Calculated properties

Compound & Symmetry & Case & Functional & Remark & Result & lab value \\
\hline
HgZn3S4 & P-4m2 & - & PET-OMAD-S (machine-learned potential) & - & κl,avg (300 K) 3.911 W/(m K); κph(300 K) perpendicular to the c axis 4.902 W/(m K); κL along the c axis at room temperature 1.930 W/(m K); isotropic average of the lattice thermal conductivity tensor at room temperature in the absence of isotopic disorder 4.058 W/(m K) & - \\
CsCl-type cobalt aluminide & - & strained +3.6% in shear between [110] and [001] & HISS & - & calculated band gap Eg 0.00 eV & unstrained CoAl (Pm-3m): band gap 0 eV (metallic, no gap) \\
Zn5Hg3S5Se3 & P3m1, No. 156 & - & HSE06 hybrid DFT & - & effective mass of electrons 0.12 m0 & - \\
NiFe5 & P4/mmm, No. 123 & under uniaxial strain of -1.5% in the [001] direction & DFT (PBEsol) & not the ground state & lowest optical phonon frequency at Γ (imaginary shown as negative) 82.84 1/cm & - \\
Ga3RuMg3Ge2 & P-62m, No. 189 & - & rVV10 & - & mean atomic volume 18.3 Å^3/atom & - \\
AlAg6Mg & P4/mmm, No. 123 & - & r2SCAN meta-GGA & - & formation enthalpy -0.08 eV atom⁻¹ & - \\
Pt2Nb & Immm, No. 71 & - & DFT (PBEsol) & without LO-TO splitting & highest phonon wavenumber at q = 0 (without LO–TO splitting) 200 1/cm & - \\
Y2N & I41/amd, No. 141 & - & DFT (PBEsol) & without LO-TO splitting & highest phonon wavenumber at q = 0 (without LO–TO splitting) 377 1/cm & - \\
NaC2S2 & C2/m, No. 12 & - & DFT (PBEsol) & - & formation enthalpy -0.06 eV atom⁻¹ & - \\
Mg2Ge2PBiAs2 & C2, No. 5 & - & DFT (PBEsol) & - & bulk modulus K 51 GPa & - \\
KRb3Pt2H4 & P-4m2 & - & r2SCAN meta-GGA & - & lowest optical phonon frequency at Γ (imaginary shown as negative) 34.18 1/cm; average high-frequency dielectric constant 3.220; mean long-wavelength refractive index 1.794; Δn (ne − no) -0.018 & - \\
GaSnCsCl6 & P312, No. 149 & - & MACE-MPA-0+D3(BJ) (machine-learned potential) & - & single-crystal elastic constant C44 6.19 GPa; Hill-averaged Poisson ratio 0.430; polycrystalline longitudinal elastic wave velocity vl 2.631 km/s; transverse sound velocity vt of the polycrystalline aggregate 0.921 km/s; θD from the mean sound velocity 95.51 K & - \\
TaSnZrSe4Te2 & Cm, No. 8 & - & DFT (PBEsol) & - & volumetric mass density 6.728 g cm⁻³; avg. NN distance rNN 2.663 Å; a-axis lattice constant 14.08 Å; cell parameter along the b axis 3.664 Å; lattice parameter c 9.602 Å; angle between the a and c axes of the conventional cell 106.5 deg & - \\
Au2Ag2La & Immm, No. 71 & - & vdW-DF-C09 & - & formation enthalpy -0.36 eV atom⁻¹ & - \\
Zn2Mg3O5 & R-3m, No. 166 & biaxially strained by -1.6% in the (0001) plane & HSE06 hybrid DFT & - & calculated band gap Eg 4.84 eV & - \\
SnCu2Au2Sb & I4mm, No. 107 & biaxially strained by -1% in the (001) plane & HSE06 hybrid DFT & - & mean atomic volume 18.4 Å^3/atom & - \\